Calculated properties

Compound  Space group  Case  Functional  Remark  Result
tetragonal MgLa9Sn2  P4/mmm  neutral Sn vacancy (VSn), pure-element reservoirs, 24-atom supercell  r2SCAN+SOC  doubtful: it includes the strain energy of another functional's geometry  formation energy 4.00 eV
monoclinic Li8TeSe3O16  P2  neutral Li vacancy (VLi) (site 2 of 5), 28 atoms per supercell  PBEsol+SOC  -  computed gap between filled and empty levels 0.000 eV
tetragonal La4Cu2O  I4/mmm  (100) surface, film 12.3 angstroms in thickness  HISS  -  density of states within about 0.2 eV of the Fermi level 0.706 states/eV per atom
monoclinic Rh2ZnB  P2_1/m  neutral Zn vacancy (VZn), pure-element reservoirs, 32-atom supercell  DFT-PBEsol  -  formation energy 2.09 eV
rutile VO2  P42/mnm  Mo substituting for V, 1 in 8  DFT-r2SCAN  -  lattice constant a 4.574 Å; lattice constant c 2.869 Å; mean distance from the doped site to its 6 nearest neighbours 1.926 Å; change in volume per atom 2.882 %
GaAl2As2Sb  Imm2  (010) surface, 12.4 Å film  DFT-HSE06  -  computed smallest direct gap 1.778 eV
orthorhombic Ag2S (silver sulfide)  Cmcm  Hg replacing Ag (HgAg) (6-fold site), 1 in every 16 substituted  DFT-HSE06  -  substitution energy 1.19 eV
trigonal ordered ZnS0.125Se0.875  P3m1  P replacing Se (PSe) (site 3 of 7), 1 in every 21 substituted  DFT-PBEsol  -  substitution energy 1.79 eV